Computed values

At the DFT (PBEsol) level, the band of the Ge-Si stretch of SiH bonded to two Cl and Ge (mixed with the skeletal bend at SiH bonded to two Cl and Ge; one mode per cell) at the reacting site after the step SiH2Cl2(g) → SiHCl2* + H* (at neighbouring atoms of two dimers in one row (bare Ge and bare Ge)) on bare silicon (001) surface with a 2×1 reconstruction (2.4 nm² cell) (remark: the product may have lower forms) shows a harmonic wavenumber of 341 cm-1.
According to rev-vdW-DF2, the band of the O-H stretch of hydrogen-bonded OH bonded to Si (one mode per cell) at the reacting site after the step Mo(CO)6 → Mo(CO)5* + CO on alpha-cristobalite SiO2 (101) surface carrying 4.9 × 10¹⁴ single silanols/cm² (1.6 nm² cell) (remark: such values missed their lab check in r2SCAN+rVV10; the product may have lower forms) has a harmonic wavenumber of 3568 cm-1.